Simulation summary

hydrogen-terminated silicon (111) surface (one H per topmost atom) after replacing 0.9 hydrogen atoms per square nanometer with iodine, recoil ejection of SiI from the surface, T = 0 K, supercell area 1.15 nm², one trajectory following a 30.81 eV outward normal recoil of the whole SiI species, with its Si atom 2.49 Å deeper than the topmost atom and 3 Si–Si bonds to the surface by r2SCAN molecular dynamics => magnetization integrated over the atomic spheres of the SiI at 8.57 fs 0.00 μB, magnetization integrated over the atomic spheres of the SiI at 17.36 fs 0.00 μB, magnetization integrated over the atomic spheres of the SiI at 26.26 fs 0.22 μB, magnetization integrated over the atomic spheres of the SiI at 35.29 fs 0.22 μB, magnetization integrated over the atomic spheres of the SiI at 44.46 fs 0.15 μB, magnetization integrated over the atomic spheres of the SiI at 53.79 fs 0.16 μB